Computed values

| Formula | Space group | System | Theory | Result |
|---|---|---|---|---|
| CoRuPd4Al6 | I4/mmm | - | DFT (r2SCAN) | formation energy -0.82 eV/atom |
| KF (potassium fluoride) | P63/mmc | - | DFT (r2SCAN) | lowest optical phonon at the zone centre (negative if imaginary) 86.91 cm⁻¹ |
| VCu3 | Pm-3m | - | WC | volume 12.4 Å³/atom |
| PtGe4S2Se3 | R3m | - | DFT (PBEsol) | lowest optical phonon at the zone centre (negative if imaginary) 29.38 cm⁻¹ |
| K4SeSO6 | P3m1 | -3% biaxial strain in the (0001) plane, other dimensions held | DFT (r2SCAN) | static dielectric constant 6.6 |
| AgCuCdSiTe4 | I-4 | +1% biaxial strain in the (110) plane | DFT (r2SCAN) | energy relative to the unstrained cell 1.503 meV/atom; mean in-plane stress, positive in tension 0.808 GPa |
| LaPdMgGa2 | F222 | - | r2SCAN+SOC | density of states within about 0.2 eV of the Fermi level 0.696 states/eV per atom |
| Ca4PSbO | I4mm | - | DFT (PBEsol) | formation energy -1.71 eV/atom |